Computed values

Calculations on tricarbonyl(cycloheptatriene)molybdenum adsorbed on a full inhibitor layer of acetic acid (bound by AcOH → C2H3O* + O* + ½ H2; 3.9 per nm²), less one molecule per cell, on clean Mo(110) surface (surface cell area 1.54 nm², p = 10 Pa) with transition-state theory on r²SCAN+rVV10 (remark: not checked against measurements; with estimated vibrations) yield a log10 of the equilibrium fractional coverage by the intact molecule at 250 °C, ignoring reactions of 0.0.
Calculations on bis(cyclopentadienyl)dimethylhafnium adsorbed on a full inhibitor layer of aniline (bound by aniline → C6H6N* + ½ H2; 5.4 per nm²) on bare Cu(111) (1.48 nm² cell) with optB88-vdW//r²SCAN+rVV10 (remark: not checked against measurements) yield a non-dissociative adsorption energy (negative if bound) of -0.65 eV.
With transition-state theory on rev-vdW-DF2//r²SCAN+rVV10, we obtain for the reaction C8H10N* + H2 → PhNMe2 + H* at a full inhibitor layer of N,N-dimethylaniline (bound by PhNMe2 → C8H10N* + ½ H2; 1.9 per nm²) on bare Ru(0001) (1.57 nm² cell, gas at 10 Pa) (remark: r2SCAN+rVV10 missed its lab check on layers' densities and losses) a k_B T² d ln k_des/dT for the gaseous product at 250 °C of 2.07 eV and a log10 of the rate coefficient for desorption of the gaseous product in s⁻¹ at 250 °C of 0.3.
Calculations on the reaction C4H11O3Si* + H2O → Si(nBu)(OH)3 + OH* at a full inhibitor layer of butyltrihydroxysilane (bound by Si(nBu)(OH)3 + NH2* → SiC4H11O3* + NH3; 3.4 per nm²) on non-crystalline Si₃N₄ with 4.3 surface NH₂ and 4.3 surface NH per square nanometer (surface cell area 1.16 nm², p = 10 Pa) with transition-state theory on ωB97M-V//r²SCAN+rVV10 (remark: r2SCAN+rVV10 missed its lab check on layers' densities and losses; its edge-sharing tetrahedra may be unusually reactive; one patch of a glass that a learned potential made; the slab has a lower form) yield an Arrhenius activation energy for reaction from the adsorbed state (250 °C) of 1.70 eV, a lg(k/s⁻¹) for the reaction starting from the adsorbed state, 250 °C of -4.7, a lg(k_rev/s⁻¹), T = 250 °C of -0.2, a k_B T² d ln k_des/dT for the gaseous product at 250 °C of 1.20 eV, a log10 of the rate coefficient for desorption of the gaseous product in s⁻¹ at 250 °C of 8.4 and a log10 of the probability of reaction per gas-surface collision at 250 °C of -17.6.
Calculations on the reaction C10H23Si* + H2 → C10H24Si + H* at a full inhibitor layer of (dimethylamino)dimethyl(octyl)silane (bound by SiMe2(nOct)(NMe2) + H* → SiC10H23* + C2H7N; 0.7 per nm²) on methylated amorphous SiO2 (a model of SiOCH), with 2.8 Si-CH3 and 1.4 OH per nm² (1.45 nm² cell) with r²SCAN+rVV10 (remark: this method missed its lab check on layers' densities and losses; crowded by its periodic images; one patch of a glass that a learned potential made; the slab may have a lower form) yield an activation barrier from the adsorbed state of 2.63 eV and an E_TS relative to the separated reactants of 2.55 eV.
Calculations on the reaction GeCl4 → GeCl3* + Cl* (opening one of the surface's Si-Ge bonds) on Cl/Si₀.₅Ge₀.₅(100)-(2×1) (two Cl per dimer, one on each atom) (surface cell area 1.22 nm², p = 10 Pa) with transition-state theory on HSE06-D3(BJ)//r²SCAN+rVV10 (remark: r2SCAN+rVV10 missed its lab check on sticking probabilities; a lower path may exist; one random arrangement of the alloy; the product can fall back, so it assumes a further step that takes 1 s) yield a log10 of the site-normalised net rate (s⁻¹) at 150 °C, parallel reactions not considered of -30.4, a log10 of the site-normalised net rate (s⁻¹) at 250 °C, parallel reactions not considered of -24.5, a log10 of the site-normalised net rate (s⁻¹) at 350 °C, parallel reactions not considered of -20.4 and a log10 of the site-normalised net rate (s⁻¹) at 450 °C, parallel reactions not considered of -18.0.
With r²SCAN+rVV10, we obtain for bis(acetylacetonato)dioxomolybdenum adsorbed on a full inhibitor layer of butanethiol (bound by BuSH → C4H9S* + ½ H2; 5.6 per nm²), less one molecule per cell, on clean TiN(100) (1.78 nm² supercell) (remark: its electronic state is in doubt; the reference layer relaxed to a lower form) a closest Mo···H contact, Mo of the molecule to H of an inhibitor of 3.16 angstrom, a height of the precursor's Mo relative to the undisturbed layer's topmost non-H atom of 1.7 angstrom and a net charge of the adsorbed molecule by Bader charge analysis of -0.04 e.
With transition-state theory on rev-vdW-DF2//r²SCAN+rVV10, we obtain for the reaction O-[C4H12NSi]* + MoCl5 → O-MoCl4* + [C4H12NSi]Cl at a full inhibitor layer of bis(dimethylamino)dimethylsilane (bound by SiMe2(NMe2)2 + H* → SiC4H12N* + C2H7N; 2.0 per nm²) on Mo native oxide, modeled as a-MoO₃ with 4.1 OH/nm² (surface cell area 1.46 nm², p = 10 Pa) (remark: not checked against measurements; a structure isn't fully relaxed; one patch of a glass that a learned potential made; with estimated vibrations) a log10 of the site-normalised net rate (s⁻¹) at 250 °C, parallel reactions not considered of -3.3, a log10 of the site-normalised net rate (s⁻¹) at 400 °C, parallel reactions not considered of -2.9 and a log10 of the site-normalised net rate (s⁻¹) at 550 °C, parallel reactions not considered of -2.6.